r2SCAN with spin–orbit coupling predicts that electrons in Al2SbP (space group I-42d) has a Seebeck coefficient at room temperature and a carrier concentration of 1e+18 cm⁻³ of -458 uV/K, a Seebeck coefficient at room temperature and a carrier concentration of 1e+19 cm⁻³ of -267 uV/K, a Seebeck coefficient at room temperature and a carrier concentration of 1e+20 cm⁻³ of -108 uV/K and a Seebeck coefficient at room temperature and a carrier concentration of 1e+21 cm⁻³ of -30 uV/K.
r2SCAN with spin–orbit coupling predicts that free carriers (electrons) in ordered In₀.₅Ga₀.₅F₂ (space group No. 15) has a Seebeck coefficient at room temperature and a carrier concentration of 1e+18 cm⁻³ of -413 uV/K, a Seebeck coefficient at room temperature and a carrier concentration of 1e+19 cm⁻³ of -222 uV/K, a Seebeck coefficient at room temperature and a carrier concentration of 1e+20 cm⁻³ of -73 uV/K and a Seebeck coefficient at room temperature and a carrier concentration of 1e+21 cm⁻³ of -51 uV/K.